Computed values

MgPbO₂ (P4mm), neutral lead vacancy defect (Vac_Pb) (site 1 of 3), supercell size: 24 atoms | TPSS | calculated maximum gap around the Fermi energy: 0.903 eV | calculated electronic gap between occupied and empty levels: 0.000 eV
Ge8S2Se3Te3 (Pm) | rVV10 | calculated maximum gap around the Fermi energy: 0.589 eV | calculated electronic gap between occupied and empty levels: 0.589 eV